cobalt aluminide (No. 198)
functional: r2SCAN
average DOS within approximately ±0.4 eV of the Fermi level: 0.762 states/eV per atom

Sn$_{2}$S$_{3}$Te (No. 156), Te-site Sb ($\mathrm{Sb_{Te}}$), 1-in-4 replacement
functional: PBE+D3(BJ)
lattice parameter a: 3.732 Å
c-axis lattice parameter: 12.45 Å
avg. dopant–NN distance (3 neighbors): 2.852 Å
relative change in volume per atom: 1.790 %

Pd$_{6}$GeSi$_{2}$ (No. 189)
functional: PET-OMat-S (machine-learned potential)
B$_{0}$: 164 GPa

marcasite-type OsP2 (Pnnm), (010) surface, 5.9 Å film
functional: WC
remark: doubtful: it includes the strain energy of another functional's geometry
surface energy σ: 2.06 J/m²

HgBa$_{2}$CuO$_{4}$ (No. 123), Cu-site Li ($\mathrm{Li_{Cu}}$), 1-in-4 replacement
functional: PBEsol
ΔE$_{sub}$: -2.02 eV

Pb4SnS3Te2 (I4mm)
functional: PBE
mean atomic volume: 30.0 A^3/atom

titanium dioxide (No. 62), (001) slab, 4.5 Å thin film
functional: Buckingham (force field)
surface energy σ: 0.73 J/m²
experiment: TiO2 (rutile, P42/mnm): mean surface energy = 2.2 J/m² (anhydrous surface)

MnP-type PdSi (Pnma), (010) surface, 3.5 Å film
functional: PBEsol
surface energy σ: 1.56 J/m²